compound; symmetry; system; theory; remark; result; experiment
As4Se4BrClI2; -; isolated sheet, uniaxial Δa/a0 = +2.25%, with a the shortest lattice vector; PBEsol; -; "hole effective mass (harmonic mean over directions) 1.156 m_e; energy relative to the unstrained structure 2.510 meV per atom; uniaxial stress as force per unit width (positive for tension) 1.194 N/m"; -
RbO4Cl; F-43m; +2.4% biaxial strain in the (001) plane; LDA; doubtful; hole effective mass (harmonic mean over directions) 2.233 m_e; -
AlBNP; P-6m2; -; mBJ; -; hole effective mass (harmonic mean over directions) 0.326 m_e; -
Zn2GeSiN4; P2_1; -; PBEsol; -; hole effective mass (harmonic mean over directions) 0.780 m_e; -
HAlO2; -; isolated sheet, +1.2% in-plane uniaxial strain perpendicular to the shortest lattice vector; revPBE; -; "hole effective mass (harmonic mean over directions) 0.787 m_e; energy relative to the unstrained structure 0.862 meV per atom; uniaxial stress as force per unit width (positive for tension) 1.699 N/m"; -
Na2H2BiI; Pm; -; PBE; doubtful; hole effective mass (harmonic mean over directions) 0.686 m_e; -
W3MoSe6Te2; Pmm2; +2% uniaxial deformation along [001]; LDA; -; hole effective mass (harmonic mean over directions) 0.983 m_e; -
Ag2LiScCl6; Fm-3m; external pressure of 1.5 GPa; PBE; -; hole effective mass (harmonic mean over directions) 1.384 m_e; -
Cs2Sn2Cl3Br3; P4mm; +1.6% (110) biaxial strain, out-of-plane dimension fixed; LDA; -; hole effective mass (harmonic mean over directions) 0.191 m_e; -
ordered ZnS0.75Se0.25; Pm; -; mBJ; -; hole effective mass (harmonic mean over directions) 0.594 m_e; -
ordered Ge0.25Sn0.75O; P4mm; cell parameters taken from CdSn3O4; rVV10; -; hole effective mass (harmonic mean over directions) 1.636 m_e; -
CdZnSc4O8; F-43m; -; PBEsol; doubtful; hole effective mass (harmonic mean over directions) 0.909 m_e; -
InScAl2N4; P3m1; -; rVV10; -; hole effective mass (harmonic mean over directions) 0.822 m_e; -
GaBP2; P3m1; -; LDA (VWN); -; hole effective mass (harmonic mean over directions) 0.314 m_e; -
ordered W0.5Mo0.5Te2; P-3m1; (0001)-plane biaxial strain: +0.75%; rev-vdW-DF2; -; "hole effective mass (harmonic mean over directions) 1.490 m_e; energy relative to the unstrained structure 1.253 meV per atom; mean in-plane normal stress in the tension-positive convention 1.102 GPa"; -
Al3BN4; P-43m; +1.2% biaxial strain in the (001) plane; r2SCAN; -; "hole effective mass (harmonic mean over directions) 0.835 m_e; energy relative to the unstrained structure 3.023 meV per atom; mean in-plane normal stress in the tension-positive convention 4.385 GPa"; -
SrSc2ZrO6; R32; -; revPBE; -; hole effective mass (harmonic mean over directions) 0.885 m_e; -
Na2BiSbO6; R3; -; PBE+D3(BJ); doubtful; hole effective mass (harmonic mean over directions) 5.804 m_e; -
ScGaIn2O6; R3; -; PBE; -; hole effective mass (harmonic mean over directions) 2.041 m_e; -
ZrSiC2; R3m; +0.8% uniaxial strain along [0001]; rSCAN; -; hole effective mass (harmonic mean over directions) 0.773 m_e; -
ordered Ti0.5Zr0.5S2; P3m1; +0.75% uniaxial deformation along [11-20]; PBE+D3(BJ); doubtful: the gap is so narrow that the bands may be inverted; hole effective mass (harmonic mean over directions) 0.572 m_e; -
AlVSe4; I-4; -; PBEsol; doubtful: the gap is so narrow that the bands may be inverted; hole effective mass (harmonic mean over directions) 0.557 m_e; -
SnSi2O6; C2; -; PBE; doubtful; hole effective mass (harmonic mean over directions) 3.123 m_e; -
In2GaAl3N6; Cm; -3.6% biaxial strain in the (001) plane, other dimensions held; PBE; doubtful; hole effective mass (harmonic mean over directions) 1.087 m_e; -
CdSnS2; P-6m2; -; r²SCAN+rVV10; -; hole effective mass (harmonic mean over directions) 1.024 m_e; -
alpha-CsCl; -; -; PBEsol+D3(BJ); -; hole effective mass (harmonic mean over directions) 1.125 m_e; -
Al3Nb3N8; Pm; cell parameters taken from Al3V3N8; PBEsol; -; hole effective mass (harmonic mean over directions) 1.284 m_e; -
zinc-blende GaP; F-43m; -; PBEsol; -; hole effective mass (harmonic mean over directions) 0.206 m_e; hole mass 0.5 m_e (298 K)
CaSc2HfO6; R32; -; PBE; -; hole effective mass (harmonic mean over directions) 0.781 m_e; -
YScGaN3; Imm2; cell parameters taken from YScAlN3; SCAN; -; hole effective mass (harmonic mean over directions) 0.456 m_e; -
ScYAlN3; P3m1; -; PBE; -; "hole effective mass (harmonic mean over directions) 0.423 m_e; VRH shear modulus G 109.5 GPa; E_VRH 275.6 GPa; C11 348.3 GPa; C12 126.7 GPa"; -
In2PO5; P-1; -; PBEsol; doubtful; hole effective mass (harmonic mean over directions) 2.165 m_e; -